Simulation summary

compound, system, theory, remark, result
a free-standing (111) film of 6 cation layers cut from polar orthorhombic (Pca21) Hf0.5Zr0.5O2, "polar axis c, Hf and Zr in alternate planes, with 1 × (OH⁻ added on the positive face and H⁺ added on the negative face), doped with 2 Y for Hf and 1 O vacancy per 45 Å² cell, dopants in the middle layers", r²SCAN on r²SCAN+rVV10 geometries, not checked against measurements; the doped film is only metastable, solution energy relative to bixbyite Y₂O₃ and monoclinic HfO₂ 0.348 eV per Y
a free-standing (10-10) film of 6 cation layers cut from wurtzite (P63mc) AlN, "3×2 cell, bare, doped with 1 Y for Al per 92 Å² cell, dopants in the second cation layer", one-shot HSE06 on r²SCAN+rVV10 orbitals and geometries, not checked against measurements, solution energy (taking up rock-salt YN and giving off wurtzite AlN) 1.743 eV per Y
"freestanding (111)-oriented ZrO₂ thin film 6 cation layers thick, cut from the ferroelectric orthorhombic Pca2_1 phase", "P ∥ c, 1×2 supercell of area 92 Å², 2 OH⁻/H⁺ adsorbate pairs on the +/− polar faces, 2 Y on Zr sites plus 1 V_O, dopants in the first cation layer at the + face", one-shot HSE06 on r²SCAN+rVV10 orbitals and geometries, not checked against measurements, solution energy relative to bixbyite Y₂O₃ and monoclinic ZrO₂ -1.061 eV per Y
a free-standing (0001) film of 6 cation layers cut from hexagonal (P-3m1) La2O3, "indexed on a 3.9 × 3.9 × 6.1 Å cell, 2×2 cell, bare, doped with 1 Y for La per 53 Å² cell, dopants in the second cation layer", r²SCAN on r²SCAN+rVV10 geometries, not checked against measurements, solution energy (taking up bixbyite Y2O3 and giving off hexagonal La2O3) 0.269 eV per Y; vacuum-level offset of the doped film minus that of the undoped film (dopant-side face relative to the opposite face) 0.02 eV